First-principles data

We ran LDA on monoclinic Cd₂Sn₂As₂BiSb (space group C2, No. 5) and found that its minimum optical phonon frequency ω_min at the Γ point (imaginary modes negative) is 33.09 cm-1.

When tetragonal Zr₂BaAs₂ (space group I4/mmm, No. 139) is calculated with HSE06, the atomic volume is 27 Å^3/atom.

When orthorhombic ZnPtRuY₂ (space group Imm2, No. 44) is calculated with r2SCAN, the atomic volume is 20 Å^3/atom.

We ran PET-OMat-S (machine-learned potential) on cubic CsPN₂ (space group Fd-3m, No. 227) and found that its minimum optical phonon frequency ω_min at the Γ point (imaginary modes negative) is 142.6 cm-1.